DFT results

PBEsol gives CeSn (Cmcm, No. 63) (using the CeGa cell parameters) an average distance from each atom to its closest neighbor of 2.920 Å and an average distance from the Sn site to its 2 nearest neighbors of 2.844 Å.

r2SCAN gives Ca2LaAg2Ga7 (R-3m, No. 166) (using the Ca2LaAg2Al7 cell parameters) an average distance from each atom to its closest neighbor of 2.852 Å and a mean first-shell distance at the Ga site of 2.799 Å.

HSE06 gives a 2D form of Ge2Bi2Se5 (+1% in-plane biaxial strain) an average distance from each atom to its closest neighbor of 2.839 Å, a shortest bond length from Ge to its first coordination sphere of 2.839 Å and a longest Ge–neighbour distance in the first coordination sphere of 2.856 Å.

r2SCAN gives FeGa (Pm-3m, No. 221) an average distance from each atom to its closest neighbor of 2.542 Å, an a-axis lattice constant of 2.936 Å and an average distance from the Fe site to its 8 nearest neighbors of 2.542 Å.

r2SCAN gives Nb4Ru5Al (P4/mmm, No. 123) (using the Mo4Ru5Al cell parameters) an average distance from each atom to its closest neighbor of 2.670 Å and an average distance from the Nb site to its 12 nearest neighbors of 2.759 Å.

r2SCAN+rVV10 predicts that SnGeS3 (P-31m, No. 162) (using the SnGeSe3 cell parameters) has an average distance from each atom to its closest neighbor of 2.360 Å and a mean first-shell distance at the S site of 2.241 Å.

HSE06 predicts that Pb4Sn2S3Se3 (Cm, No. 8) (-1.5% (100) biaxial strain, out-of-plane dimension fixed) has an average distance from each atom to its closest neighbor of 2.847 Å, a shortest bond length from Se to its first coordination sphere of 2.794 Å and a longest Se–neighbour distance in the first coordination sphere of 3.189 Å.

r2SCAN gives Cu3Bi3Te5Se (Cm, No. 8) an average distance from each atom to its closest neighbor of 2.692 Å, a c of 7.322 Å, a conventional unit-cell parameter β of 93.69 degrees and an average distance from the Cu site to its 6 nearest neighbors of 2.907 Å.

r2SCAN predicts that AlHfTaO6 (P42nm) (on the lattice of AlGeTaO6) has an average distance from each atom to its closest neighbor of 1.874 Å and an average distance from the Hf site to its 6 nearest neighbors of 2.013 Å.

HSE06+D3 gives LiYO2 (P4/nmm, No. 129) (using the LiBiO2 cell parameters) an average distance from each atom to its closest neighbor of 2.139 Å and a mean first-shell distance at the Y site of 2.043 Å.

r2SCAN gives Sn8S4SeTe3 (C2/m, No. 12) (ε = +2% along [001], all other strain components zero) an average distance from each atom to its closest neighbor of 2.918 Å, a shortest bond length from S to its first coordination sphere of 2.831 Å and a longest S–neighbour distance in the first coordination sphere of 3.341 Å.

HSE06 predicts that monoclinic zirconium oxide (strained +2.25% in shear between [100] and [010]) has an average distance from each atom to its closest neighbor of 2.081 Å, a shortest bond length from Zr to its first coordination sphere of 2.032 Å and a longest Zr–neighbour distance in the first coordination sphere of 2.278 Å.

HSE06 gives InGa4P5 (Cm, No. 8) (using the InGa4As5 cell parameters) an average distance from each atom to its closest neighbor of 2.468 Å and an average distance from the P site to its 4 nearest neighbors of 2.497 Å.

r2SCAN+D3(BJ) gives C18H18Cl2N2O2 (P-1) (-3% biaxial strain in the (010) plane, other dimensions held) an average distance from each atom to its closest neighbor of 1.138 Å, a shortest bond length from Cl to its first coordination sphere of 1.740 Å and a longest Cl–neighbour distance in the first coordination sphere of 1.740 Å.

HSE06 gives Nb2MoO8 (Cmm2, No. 35) (+3% (001) biaxial strain, out-of-plane dimension fixed) an average distance from each atom to its closest neighbor of 1.849 Å, a shortest bond length from O to its first coordination sphere of 1.690 Å and a longest O–neighbour distance in the first coordination sphere of 2.284 Å.

r2SCAN gives MoCu3 (P63/mmc, No. 194) (using the MoCo3 cell parameters) an average distance from each atom to its closest neighbor of 2.479 Å and an average distance from the Cu site to its 12 nearest neighbors of 2.520 Å.

PBEsol predicts that FePt4Pd (P4/mmm, No. 123) (magnetic moments in a 120° spiral) has an average distance from each atom to its closest neighbor of 2.674 Å.

r2SCAN predicts that Pd4Ag5 (Immm, No. 71) (+3% (100) biaxial strain, out-of-plane dimension fixed) has an average distance from each atom to its closest neighbor of 2.849 Å, a shortest bond length from Ag to its first coordination sphere of 2.850 Å and a longest Ag–neighbour distance in the first coordination sphere of 2.999 Å.

r2SCAN predicts that a sheet of TiS2 (+2% biaxial strain in its plane) has an average distance from each atom to its closest neighbor of 2.441 Å, a distance between the outermost atomic planes of 2.751 Å, a shortest bond length from S to its first coordination sphere of 2.441 Å and a longest S–neighbour distance in the first coordination sphere of 2.441 Å.

HSE06 gives Pb2Zn2S3Te (Amm2, No. 38) (using the Pb2Cd2S3Te cell parameters) an average distance from each atom to its closest neighbor of 2.631 Å and an average distance from the Zn site to its 4 nearest neighbors of 2.586 Å.

r2SCAN gives Sc4C (Cmce, No. 64) (using the Sc4O cell parameters) an average distance from each atom to its closest neighbor of 2.257 Å and an average distance from the C site to its 6 nearest neighbors of 2.268 Å.

HSE06 predicts that Cs3K2AuSb2 (R-3m, No. 166) (using the Cs3K2AuAs2 cell parameters) has an average distance from each atom to its closest neighbor of 3.211 Å and a mean first-shell distance at the Sb site of 2.624 Å.

r2SCAN+rVV10 gives Zr2WReS8 (Pmm2) (+3% shear strain between [100] and [001]) an average distance from each atom to its closest neighbor of 2.431 Å, a shortest bond length from Re to its first coordination sphere of 2.401 Å and a longest Re–neighbour distance in the first coordination sphere of 2.416 Å.

HSE06 gives delafossite CuInO2 (R-3m) (+4.5% shear strain between [1-100] and [11-20]) an average distance from each atom to its closest neighbor of 1.918 Å, a shortest bond length from Cu to its first coordination sphere of 1.838 Å and a longest Cu–neighbour distance in the first coordination sphere of 1.838 Å.

r2SCAN predicts that LaOsAl4 (Pmma, No. 51) (+2.4% (010) biaxial strain, out-of-plane dimension fixed) has an average distance from each atom to its closest neighbor of 2.656 Å, a shortest bond length from Os to its first coordination sphere of 2.418 Å and a longest Os–neighbour distance in the first coordination sphere of 2.658 Å.

PBEsol gives Mn2CoInN (P4/mmm) (+2% biaxial strain in the (001) plane, other dimensions held) an average distance from each atom to its closest neighbor of 2.095 Å, a shortest bond length from Mn to its first coordination sphere of 1.929 Å and a longest Mn–neighbour distance in the first coordination sphere of 1.929 Å.

PBEsol predicts that KNaPuCl6 (Cm) (+3% biaxial strain in the (001) plane, other dimensions held) has an average distance from each atom to its closest neighbor of 2.655 Å, a shortest bond length from K to its first coordination sphere of 3.021 Å and a longest K–neighbour distance in the first coordination sphere of 3.195 Å.

r2SCAN gives bismuth nickelate (R3c, No. 161) (ε = +2% along [0001], all other strain components zero) an average distance from each atom to its closest neighbor of 2.021 Å, a shortest bond length from Ni to its first coordination sphere of 1.943 Å and a longest Ni–neighbour distance in the first coordination sphere of 1.974 Å.

r2SCAN gives ZrMnRhGe (F-43m, No. 216) (using the TiMnRhGe cell parameters) an average distance from each atom to its closest neighbor of 2.573 Å and an average distance from the Zr site to its 8 nearest neighbors of 2.573 Å.

r2SCAN predicts that Rb2Ag2HfTe4 (C2/m) (+2% biaxial strain in the (001) plane, other dimensions held) has an average distance from each atom to its closest neighbor of 3.062 Å, a shortest bond length from Hf to its first coordination sphere of 2.937 Å and a longest Hf–neighbour distance in the first coordination sphere of 2.984 Å.

PBEsol predicts that SrMnNiSi2 (C2) (on the lattice of SrMnNiGe2) has an average distance from each atom to its closest neighbor of 2.488 Å and an average distance from the Si site to its 4 nearest neighbors of 2.320 Å.

HSE06 predicts that Rb3AlF6 (I4/mmm, No. 139) (using the Cs3AlF6 cell parameters) has an average distance from each atom to its closest neighbor of 2.164 Å and a mean first-shell distance at the Rb site of 2.896 Å.